Simulation summary

According to DFT (PBEsol), the In_{Ga}^× defect in Al2GaInN4 in Amm2 (32-atom cell, from the pure elements) has an energy of formation of 1.15 eV.

At the DFT (PBEsol) level, the V_{O}^× defect (6-fold site) in orthorhombic CoLa2O4 (28-atom cell, from the pure elements) shows an energy of formation of 3.74 eV.

According to DFT (PBEsol), a neutral Mg-on-In antisite (site 2 of 2) in MgIn2SnO6 in R3 (40-atom cell, from the pure elements) has an energy of formation of -0.15 eV.

According to BEEF-vdW, the V_{Ni}^× defect in Ni2Pt2W in C2/m (30-atom cell, from the pure elements) (remark: doubtful: it includes the strain energy of another functional's geometry) has an energy of formation of 1.42 eV.

At the SCAN+rVV10 level, the Ag_{Al}^× defect in AlAg2BaSe4 in I222 (32-atom cell, from the pure elements) (remark: doubtful: it includes the strain energy of another functional's geometry) shows an energy of formation of 3.81 eV.

At the SevenNet-0 (machine-learned potential) level, the Ir_{Y}^× defect (5-fold site) in Ir3Y5 in Cc (32-atom cell, Y-rich) shows an energy of formation of 3.36 eV.

According to PET-OMAD-S (machine-learned potential), a neutral Ag vacancy (site 1 of 4) in Ag5Al3 in Cm (32-atom cell, Ag-rich) has an energy of formation of 0.73 eV.

At the DFT-LDA level, the V_{Ge}^× defect (site 2 of 6) in ordered Sn0.3125Ge0.375Si0.3125 in P1 (32-atom cell, from the pure elements) (remark: doubtful: it includes the strain energy of another functional's geometry) shows an energy of formation of 1.85 eV.

At the HSE06 hybrid DFT level, the Ge_{Ir}^× defect in IrMgSrGe2 in I-4m2 (25-atom cell, from the pure elements) (remark: doubtful: it includes the strain energy of another functional's geometry) shows an energy of formation of 0.19 eV.

According to r²SCAN+rVV10, the Mn_{Al}^× defect in Al2Mn2V3 in R-3m (28-atom cell, from the pure elements) (remark: doubtful: the cells may be in different spin or electronic states, so their differences needn't come from the stated change) has an energy of formation of 0.62 eV.

At the SevenNet-l3i5 (machine-learned potential) level, the Hf_{i}^× defect in AlAuHf in F-43m (48-atom cell, from the pure elements) shows an energy of formation of 0.71 eV.

According to AM05, the Ag_{V}^× defect in Al2AgV in P4/mmm (32-atom cell, from the pure elements) (remark: doubtful: it includes the strain energy of another functional's geometry) has an energy of formation of 0.70 eV.

At the DFT (PBEsol) level, the V_{Fe}^× defect in Fe4HfGe2 in P4_2/mnm (28-atom cell, from the pure elements) (remark: doubtful) shows an energy of formation of 1.09 eV.

According to vdW-DF-cx, the V_{Zr}^× defect in TaZr3Hf3N8 in R-3m (30-atom cell, from the pure elements) (remark: doubtful: it includes the strain energy of another functional's geometry) has an energy of formation of 3.81 eV.

At the optB88-vdW level, a neutral Ge-on-Pt antisite (site 2 of 2) in Ba2Pt6SnGe in C2/m (30-atom cell, from the pure elements) (remark: doubtful: it includes the strain energy of another functional's geometry) shows an energy of formation of 0.97 eV.

At the HSE06 hybrid DFT level, a neutral P vacancy in Ba3As2P in P-62m (36-atom cell, from the pure elements) (remark: doubtful: it includes the strain energy of another functional's geometry) shows an energy of formation of 2.37 eV.

At the BEEF-vdW level, the Ru_{Na}^× defect in RuNa2F6 in P-31m (27-atom cell, from the pure elements) (remark: doubtful: it includes the strain energy of another functional's geometry) shows an energy of formation of 4.94 eV.

According to r2SCAN meta-GGA, the V_{F}^× defect (next to 6 F and 3 Y) in yttrium fluoride in P-3c1 (24-atom cell, F-rich) has an energy of formation of 6.59 eV.

According to r2SCAN meta-GGA, the Se_{Sn}^× defect (site 2 of 2) in Sn2Pb3SeTe4 in Cm (30-atom cell, from the pure elements) has an energy of formation of 1.45 eV.

According to r²SCAN+rVV10+SOC, a neutral Ge vacancy (next to 2 Si and 2 Sn) in Sn5Ge4Si3 in Pm (24-atom cell, from the pure elements) (remark: doubtful: it includes the strain energy of another functional's geometry) has an energy of formation of 1.54 eV.

According to r2SCAN meta-GGA, the V_{O}^× defect (2-fold site) in Cu2MnO5 in C2/m (32-atom cell, from the pure elements) has an energy of formation of 1.88 eV.

At the DFT (PBEsol) level, a neutral Cu-on-Al antisite (site 1 of 4) in WMoCuAl9 in P312 (36-atom cell, from the pure elements) shows an energy of formation of 0.60 eV.

According to HSE06 hybrid DFT, the V_{Ge}^× defect in NaGeCl3 in R3c (30-atom cell, from the pure elements) (remark: doubtful: it includes the strain energy of another functional's geometry) has an energy of formation of 1.00 eV.

According to HSE06 hybrid DFT, the V_{P}^× defect (site 4 of 4) in AlIn6P7 in Cm (28-atom cell, from the pure elements) (remark: doubtful: it includes the strain energy of another functional's geometry) has an energy of formation of 3.56 eV.

At the MS0 level, the V_{La}^× defect in Pt2LaSrP2 in P6_3/mmc (36-atom cell, from the pure elements) (remark: doubtful: it includes the strain energy of another functional's geometry) shows an energy of formation of 5.54 eV.

At the PBEsol+D3 level, the V_{Be}^× defect in Be4KAs3 in P4/mmm (32-atom cell, from the pure elements) (remark: doubtful: it includes the strain energy of another functional's geometry) shows an energy of formation of 0.92 eV.

At the DFT (PBEsol) level, the V_{Zn}^× defect in AlZnCuNi in P4mm (32-atom cell, from the pure elements) shows an energy of formation of 1.60 eV.

At the r2SCAN meta-GGA level, the Co_{Mg}^× defect in CoRhMgSi in F-43m (32-atom cell, from the pure elements) shows an energy of formation of 0.48 eV.

According to r²SCAN+D4, a neutral Zn vacancy in Zn3Ga2Se6 in R3 (44-atom cell, from the pure elements) has an energy of formation of 2.99 eV.

According to PET-MAD-S 1.6 (machine-learned potential), the V_{C}^× defect in Hf3C2Sn in P6_3/mmc (36-atom cell, from the pure elements) has an energy of formation of 2.90 eV.

At the SCAN+rVV10 level, the Pd_{S}^× defect in V2PdS2Se4 in C2/m (27-atom cell, from the pure elements) (remark: doubtful: it includes the strain energy of another functional's geometry) shows an energy of formation of 1.83 eV.

At the MACE-MPA-0 (machine-learned potential) level, the Li_{Pt}^× defect in AlPtLi2 in F-43m (64-atom cell, from the pure elements) shows an energy of formation of 2.58 eV.